According to DFT (PBEsol), YCuOTe (space group #129) has an elastic constant C33 of 106.6 GPa, an elastic constant C44 of 22.56 GPa, a Poisson's ratio (Hill average) of 0.321, a longitudinal speed of sound in a polycrystal of 4.351 km/s, a transverse speed of sound in a polycrystal of 2.235 km/s and an elastic Debye temperature of 284.5 K.

At the PBEsol0 level, ZnIn2ZrN4 (space group #82) shows an elastic constant C33 of 191.7 GPa, an elastic constant C44 of 79.45 GPa, a Poisson's ratio (Hill average) of 0.346, a longitudinal speed of sound in a polycrystal of 5.965 km/s, a transverse speed of sound in a polycrystal of 2.892 km/s and an elastic Debye temperature of 399.4 K.